Simulation summary

According to r²SCAN, O on the N site paired with In on the Ga site in gallium nitride (charge state +1) (remark: such values missed their lab check, which had only other elements) has an initial-state chemical shift of the Ga 2p binding energy with respect to the defect-free host, averaged over 3 atoms located 2.5 Å from the center of the defect of 0.81 eV.